At the GGA-PBEsol level, CdSb2 (P-3m1) (remark: without LO-TO splitting) shows a maximum zone-center phonon frequency (no LO-TO splitting) of 138 1/cm.